Simulation summary

crystal  symmetry  theory  result
RbCoSeCl6  P1, No. 1  r²SCAN+U+rVV10  effective electron mass at 3° to the [10−1] direction 2.1 m_e; effective electron mass at 12° to the [1−11] direction 25 m_e; effective electron mass at 27° to the [011] direction 36 m_e
Cu12Mo3O16(SO4)5  Pm, No. 6  r2SCAN meta-GGA  electron m* (∥ b) 0.65 m_e